orthorhombic Th2CeO6(001) surface (Immm), 11.7 Å film by r2SCAN -> computed bandgap 1.98 eV
GeSi3O8 (Cmmm) by PBE -> enthalpy of formation -2.35 eV atom⁻¹
orthorhombic ZrTiSi4(010) surface (Amm2), 7.2 Å film by revPBE -> vacuum work function 4.21 eV
rhombohedral Al4P2AsSb(11-20) surface (R3m), 6.1 Å film by r2SCAN+D3(BJ) -> IP 5.33 eV
Ba2ZrTiO6 (P4mm) by PBE -> a 5.802 Å, c 4.243 Å
rhombohedral MgZnO2(11-20) surface (R-3m), 6.1 Å film by PBE0@PBE -> electron affinity 3.24 eV
orthorhombic Al3SbAs2 (Cmc21) by PET-MAD-S 1.6 (machine-learned potential) -> average volume per atom 25.0 Å³/atom
rhombohedral NiPd (R-3m) by PBE -> a 2.697 Å, c 12.71 Å, D_calc 10.27 g/cm3, mean nearest-neighbour (NN) spacing 2.629 Å, closest atom–atom distance 2.629 Å